Calculated properties

CrMnIr6 in P-6m2, no. 187
functional: DFT (r2SCAN)
magnitude of C_Q(Mn): 8.49 MHz
highest nuclear quadrupole resonance frequency of manganese: 2.44 MHz